Calculated properties

crystal  space group  case  expt.  theory  calculated electronic band gap [eV]
NaAu2  Fd-3m  at 2.5 GPa  -  PW91  0.00
SSeTeZn3  Imm2  -  -  DFT-r2SCAN  1.61
V6CoNi  Pm-3  -  -  DFT-r2SCAN  0.00
InN2Y  P4/mmm  with the lattice vectors of YScN2  -  DFT-PBEsol  0.00
CoFe6Pt  P4/mmm  -2.4% strain applied along the [110] axis  -  DFT-PBE  0.00
Mg2S3SeZn2  Amm2  under biaxial strain of +2% in the (100) plane  -  HSE06@PBE  2.84
3R graphite (C)  -  (0001) plane strained biaxially by +2%, remaining dimensions unchanged  unstrained C (diamond, Fd-3m): band gap = 5.4 eV (300 K)  DFT (LDA)  0.00
CdMgSSe  P3m1  +1.5% biaxial strain in the (11-20) plane  -  PW91  1.14
Mg7V  I4/mmm  -  -  DFT-PBE  0.00
Mo3O12W  -  2D form, strained -2% along both in-plane axes  -  HSE06@PBE  2.79
N3O4Sc3Si2  I-4m2  under 10 GPa  -  TPSS  1.50
IO4Rb  F-43m  -  -  DFT-r2SCAN  2.96